According to B2GP-PLYP-D3(BJ)//ωB97X-D3(BJ), the gas-phase dissociative ionization e⁻ + HfCpCl2 → HfCpCl + Cl⁺ + 2 e⁻ (remark: not checked against measurements; a ground state's spin is unsure) has a 0 K thermochemical limit for the reaction of 18.18 eV.
According to r2SCAN+rVV10, Mo(CO)6 adsorbed on 4H-SiC(0001), with one H on each top Si atom (0.98 nm² cell) (remark: on the hexagonally stacked one of this polytype's two terraces) has a shortest distance from the molecule's O to the surface's H of 2.80 angstrom and a q_Bader of the adsorbed molecule of -0.03 e.
At the transition-state theory on rev-vdW-DF2//r2SCAN+rVV10 level, the reaction O-H* + Ru(EtCp)2 → O-Ru(EtCp)* + EtCpH (Ru(EtCp)2 = bis(ethylcyclopentadienyl)ruthenium) at a full inhibitor layer of acetylacetone (enol) (bound by Hacac + OH* → C5H7O2* + H2O; 3.0 per nm²), less one molecule per cell, on hydroxylated m-ZrO2(-111) with 4.5 × 10¹⁴ bridging OH/cm² (at a gas pressure of 10 Pa, in a 1.33 nm² simulation cell) (remark: not checked against measurements; no saddle was found; the products lie above the transition state; the reference layer relaxed to a lower form; with estimated vibrations) shows a log10 of the net turnover frequency in s⁻¹ at 150 °C, neglecting competing reactions of -18.4, a log10 of the net turnover frequency in s⁻¹ at 250 °C, neglecting competing reactions of -15.2 and a log10 of the net turnover frequency in s⁻¹ at 350 °C, neglecting competing reactions of -13.0.
According to ωB97X-D3(BJ), the gas-phase oxidative addition Ir(acac)(CO) + N2H4 → Ir(acac)(NH2)2(CO) (acac: acetylacetonate) (remark: spin-contaminated) has a S(TS) − S(separated reactants) at 298 K and 1 bar on the singlet spin surface of -164.7 J/(mol K) and a ZPE correction to the singlet barrier height measured from the isolated reactants of -6.2 kJ/mol.
According to r2SCAN, a-InGaZnO4:H_i (charge -1, hydroxyl O bonded to Zn at 1.98 and 2.14 Å and In at 2.36 Å, next O at 2.44 Å from H) (remark: a learned potential made the glass; this method's wavenumbers just missed their lab check) has a calculated harmonic O-H stretch frequency of 3728 cm^-1, a bond length d(O-H) of 0.967 angstrom and a net charge on H by Bader partitioning of 0.57 e.
At the r2SCAN+rVV10 level, monoclinic ZrO2, space group P21/c, with Ti substituted on 12.5% of the cation sublattice (epitaxially strained to the (001) plane of the polar phase at 0% biaxial strain, in its own lowest-energy orientation, single Zr28Ti4O64 SQS) (remark: not checked against measurements) shows an εr^S (static, mean) of 22.8, a strain-clamped static relative permittivity normal to the film, longest cell axis out of plane and unique twofold axis in plane of 17.9, an average ion-clamped dielectric constant ε∞ of 5.15, a lowest principal static dielectric constant at constant strain of 17.3, an intermediate principal component of the static permittivity tensor (clamped) of 24.9 and an ε_max^S (static, largest principal value) of 26.1.
According to r2SCAN+rVV10, the reaction imidazole → N2C3H3* + H* (by N-H scission) on clean Mo(110) surface (supercell area of 1.12 nm²) (remark: not checked against measurements) has an energy change from isolated reactants to adsorbed products, surface annealed of -3.10 eV.
According to LAK on r2SCAN geometries, an O atom (bonded to 1 Ga and 2 Zn at 1.80 to 1.97 Å) in amorphous In-Ga-Zn oxide (In:Ga:Zn = 1:1:2) (defect-free, quenched sample 1) (remark: such values missed their lab check; a learned potential made the glass) has a ¹⁷O QCC (C_Q) of 3.15 MHz.
According to HSE06, H_i near the a-HfO2/a-In2O3 interface (d = 0.5 Å from interface 2 into a-HfO2, bonding: 1 O (q = +1), 2 In (q = -1)) (remark: one site in one model) has a M_tot (spin) for charge state 0 of 1 μB, a nearest-neighbor distance of the H atom, to Hf, charge state 0 of 2.156 angstrom, a Q(H) from IAO analysis, charge state 0 of 0.00 e and a highest Hirshfeld atomic spin density, on H, q = 0 of 0.35 μB.
According to r2SCAN, an O atom (bonded to 2 In and 1 Zn; 2.75 Å from the defect) at interstitial H (charge -1; as H on metal; nearest metals In at 1.8 Å, In at 2.1 Å, In at 2.9 Å, In at 2.9 Å and In at 3.2 Å) in amorphous multicomponent oxide with In, Ga and Zn cations in a mole ratio of 10:1:1 (remark: not checked against measurements; a learned potential made the glass; usually not the lowest form at this charge; without the cell's charged background, about 0.2 eV higher per unit of positive charge; with the core hole its sign may differ) has an initial-state oxygen 1s core-electron binding energy minus its mean value in the film without defects of -0.57 eV and an initial-state ΔBE(O 1s) vs. the same atom without the defect of -0.04 eV.
According to ωB97M-V//ωB97X-D3(BJ), gaseous WO2(NEtMe)2 (name: bis(ethylmethylamido)dioxotungsten) has a nitrogen 2p content of the orbital vacated by vertical electron removal of 74 %, a hydrogen 1s content of the orbital vacated by vertical electron removal of 12 %, a carbon 2p content of the orbital vacated by vertical electron removal of 7 %, an oxygen 2p content of the orbital vacated by vertical electron removal of 5 % and an rms radius of the orbital vacated by ionization without geometry relaxation of 2.3 angstrom.
At the r2SCAN+rVV10 level, the reaction B-N + H2 → B-H + H-N of one molecule with one B-N bond in amorphous SiBCN with 8% H (modelled as Si28B24N54C8H10) (at one 1.49 Å bond picked as typical, with the attacked B bonded to 2 N and 1 C, and the leaving N to 1 B and 2 Si at angles of 104° and 129° to the bond, before the molecule comes) (remark: the glass is a bond-switching model) shows a QTAIM charge of the attacked B center of 2.17 e and a net Bader charge on the departing N of -2.29 e.
According to r2SCAN+rVV10, a (001)-oriented SrVO3/P4mm-PbTiO3/SrVO3 heterostructure with SrO-terminated electrodes under short-circuit boundary conditions (thickness 17 cation planes, terminated by TiO2, SrVO3 in the cubic perovskite structure strained to match the ferroelectric, abrupt junctions, single-domain state) (remark: the same calculation in HSE06 missed its lab check; sensitive to spin; carriers spilled into the film in r2SCAN+rVV10, so barriers and fields reflect a pinned band edge, not the interface) has a conduction-band offset from the electrode Fermi level (P away from the interface) of 0.85 eV, an electron barrier height for polarization directed toward the interface of -0.52 eV, a p-type Schottky barrier with polarisation pointing away from the interface of 1.11 eV and a hole Schottky barrier height with polarization pointing toward the interface of 2.48 eV.
According to RPBE//rev-vdW-DF2, the bond-breaking step that turns adsorbed SiH2F2 into adsorbed SiHF2 plus hydrogen adatom on Ni/Si-terminated NiSi(111) (remark: not checked against measurements) has a reaction energy at infinite separation of the adsorbed species of -1.10 eV.
According to transition-state theory on rev-vdW-DF2//r2SCAN+rVV10 (no better than guessing on published processes), the initial uptake of bis(ethylbenzene)molybdenum after the inhibitor butanal (100 Pa; a full layer wherever it stays) on TiN(100) (bare) versus OH-terminated a-Al2O3 at 7.2 per nm² (at 10 Pa precursor) (remark: this method missed its lab check on sticking probabilities; first steps on ideal surfaces, not a film's selectivity; one patch of a glass that a learned potential made; the limits are for a further step that takes 1 s or no time; the slab has a lower form; this approach missed its lab check on selectivity; uptake on Al2O3 is rough; uptake on TiN(100) is rough) has a lower-bound log₁₀ uptake-rate ratio, TiN(100)/Al2O3, at 250 °C of -36.7, a lower-bound log₁₀ uptake-rate ratio, TiN(100)/Al2O3, at 350 °C of -30.7, an upper limit of log10 of the uptake rate on TiN(100) over that on Al2O3 at 250 °C of -33.4 and an upper limit of log10 of the uptake rate on TiN(100) over that on Al2O3 at 350 °C of -25.7.
At the r2SCAN + a Boltzmann size-effect model level, alpha-ThSi2-type lanthanum disilicide (monocrystalline with (101) top facet, current flow in the plane of that facet and normal to [010], zero surface specularity) (remark: not checked against measurements; its bulk resistivity comes from a calculation that missed its lab check) shows a line resistivity at 295 K (5 nm CD, aspect ratio 1) of 56.6 micro-ohm cm, a line resistivity at 295 K (10 nm CD, aspect ratio 1) of 39.6 micro-ohm cm and a line resistivity at 295 K (20 nm CD, aspect ratio 1) of 31.3 micro-ohm cm.
According to RPBE//r2SCAN+rVV10, the reaction NH2* + H* → NH3(g) (recombinative desorption) at two neighbouring top atoms (Ga-NH2 and Ga-H) on (0001)-oriented GaN with an otherwise H-terminated surface and one Al in place of the nearest top atom of the same kind that is not bound to the reacting site (θ_H = 0.75 ML, cell area 1.05 nm²) (remark: r2SCAN+rVV10 missed its lab check on barriers; the surface rearranged as it relaxed) has an Ea (relative to the path's starting point) of 1.46 eV, an activation energy of the reverse reaction starting from the adsorbed products of 0.55 eV and an overall energy barrier including desorption (largest rise from any state to a later one) of 2.13 eV.
At the PBEsol level, the band of the N-H stretch of weakly hydrogen-bonded NH2 bonded to Al and N (one mode per cell) at the reacting site after the step N2H4(g) → N2H3* + H* (at two bonded surface atoms (bare Al and bare N)) on clean AlN(10-10) (1.2 nm² cell) (remark: not checked against measurements; the product may have lower forms) shows an IIR per cell (E ⊥ surface) of 20 km/mol.
At the ωB97M-V//ωB97X-D3(BJ) level, the gas-phase dissociative ionization e⁻ + SnMe3(OCH2CF3) → SnMe2(OCH2CF3) + CH3⁺ + 2 e⁻ (remark: not checked against measurements) shows a 0 K thermochemical limit for the reaction of 12.71 eV.
According to HSE06, the Σ5 (210)[001] symmetric tilt grain boundary in rutile TiO2 (remark: not checked against measurements; may depend on the cell's size; a lower structure may exist) has a separation work of 0.93 J/m2.
According to RPBE, the Σ13 (31-40)[0001] symmetric tilt grain boundary in hcp Os (remark: the same calculation in r2SCAN missed its lab check) has a GBE (grain boundary energy) of 2.226 J/m2.
According to r2SCAN-D4//ωB97X-D3(BJ), the gas-phase dissociative ionization e⁻ + B(NMe2) → B + NMe2⁺ + 2 e⁻ (remark: not checked against measurements; a ground state's spin is unsure; the ion is taken intact, though it has a lower isomer) has a 0 K thermochemical limit for the reaction of 13.58 eV.
At the optB88-vdW//rev-vdW-DF2 level, CH2NH surface species on a TaSi2(10-12) slab with silicon termination (remark: the same calculation in rev-vdW-DF2 missed its lab check on binding energies; the surface itself rearranges) shows a harmonic ΔG_ads at 200 °C, 10 Pa of -0.69 eV, a harmonic ΔG_ads at 300 °C, 10 Pa of -0.41 eV and a harmonic ΔG_ads at 400 °C, 10 Pa of -0.14 eV.
According to rev-vdW-DF2, N(CH3)2 on (131)-oriented C54 TiSi2 with a mixed Si/Ti terminating layer (crystal axes chosen so that a < b < c) has a shortest adsorbate-to-substrate N–Ti bond distance of 1.92 angstrom, a length of the longest C-H bond within the adsorbed species of 1.11 angstrom and a length of the longest C-N bond within the adsorbed species of 1.46 angstrom.
At the r2SCAN + Landauer transport level, the fault into which the 1/2[1 -1 1] APB on (2 3 1) relaxes in CsCl-type IrAl (final fault vector about [0.28 -0.32 0.39]) (remark: this method missed its lab check on pure metals' clean boundaries; it slid to another displacement vector as it relaxed; may not be converged) shows an area-specific resistance of 5.23 fΩ m², an average probability of electron reflection of 62.0 % and a G/A (Landauer) of 0.1184 ×10¹⁵ S/m².
According to one-shot HSE06 on r2SCAN+rVV10 orbitals and geometries, a free-standing (110) film of 3 cation layers cut from zinc blende (F-43m) ZnO (Miller indices referred to a 4.5 × 4.5 × 4.5 Å cell, clean surface) (remark: not checked against measurements; the k-mesh can miss a band edge) has an energy from the valence band maximum to the vacuum level (average of both surfaces) of 7.02 eV, an electron affinity referenced to the mean vacuum level of the two surfaces of 3.90 eV and a theoretical band gap (counting any surface states) of 3.12 eV.
At the scalar-relativistic r2SCAN level, an isolated pair of neutral Ne and Al atoms (lowest electronic state found) shows a HOMO energy at 2.6 Å of -3.24 eV, a HOMO energy at 2.8 Å of -3.27 eV and a HOMO energy at 3 Å of -3.29 eV.
At the PBEsol level, Al-doped rutile TiO2 with 2 Al replacing Ti and 1 O vacancy per 16 formula units (lowest-energy configuration found, (101) film under -1% biaxial strain, space group P1, ideal rutile axes) (remark: not checked against measurements; the rutile cell can't hold a distortion that may lower it; for one orientation of the dopants) shows a unit-cell edge length a of 4.556 angstrom, a lattice parameter b of 4.534 angstrom, a c-axis lattice constant of 2.939 angstrom, a volume per formula unit of 30.35 Å3 and a maximum angular distortion of the unit cell from 90° of 1.1 degrees.
At the HSE06-D3(BJ)//r2SCAN+rVV10 level, the reaction Si* + 2 BCl3(g) → [2 B in Si's place, with 2 Cl adsorbed]* + SiCl4(g) at a top Si atom (originally bonded to 4 O) on amorphous SiO2 presenting 1.4 free OH per nm² (cell area 1.45 nm²) (remark: not checked against measurements; a state may be metastable; one patch of a glass that a learned potential made; the site is in a strained three-membered ring; the surface is metastable, as it has a lower form) shows a conversion reaction energy of -3.27 eV.
According to ωB97M-V//ωB97X-D3(BJ), the gas-phase dissociative electron attachment e⁻ + GaCpMe → GaMe + Cp⁻ (remark: not checked against measurements) has a 0 K thermochemical limit for the reaction of -0.61 eV.
At the r2SCAN level, an In atom (bonded to 5 O at 2.07 to 2.18 Å) in amorphous multicomponent oxide with In, Ga and Zn cations in a mole ratio of 5:1:6 (quenched sample no. 4, free of defects) (remark: such values missed their lab check, which had only other elements; a learned potential made the glass) shows a ¹¹⁵In quadrupolar coupling constant C_Q of 229 MHz and an EFG tensor asymmetry of 0.38.
At the PBEsol level, Mn substituting for Cu at the (211) twin boundary in θ-CuAl2 (segregant areal density 2.71 nm^-2) (remark: may include another fault beside the boundary; the functionals differ on the solute's moment) shows a moment on the Mn solute atom of 1.55 μB.